Simulation summary

DFT-HSE06 run on SrLa2Cu6 (P6/mmm), (10-10) surface, 6.4 Å film finished: N(E) within ~0.2 eV of E_F = 0.648 states/eV per atom
DFT-PBEsol run on V8Pt(101) (I4/mmm, #139), 5.7 Å film finished: N(E) within ~0.2 eV of E_F = 1.424 states/eV per atom
DFT-PBEsol run on Hf5CN4 (C2/m), (110) surface, 6.0 Å film finished: N(E) within ~0.2 eV of E_F = 0.356 states/eV per atom
optB88-vdW run on TaNi4Ga (C2/m), (100) surface, 6.4 Å film finished: N(E) within ~0.2 eV of E_F = 0.654 states/eV per atom
DFT (LDA) run on CaY2Au2CuIn3 (Amm2, #38) finished: N(E) within ~0.2 eV of E_F = 0.417 states/eV per atom
DFT-HSE06 run on SrIrGe3(100) (I4mm, #107), 11.1 Å film finished: N(E) within ~0.2 eV of E_F = 0.329 states/eV per atom
DFT-r2SCAN run on LaAuN(100) (P4/nmm, #129), 7.3 Å film finished: N(E) within ~0.2 eV of E_F = 0.216 states/eV per atom
DFT-r2SCAN run on Ba2Pd6GeAs (R-3m), (11-20) surface, 6.7 Å film finished: N(E) within ~0.2 eV of E_F = 0.411 states/eV per atom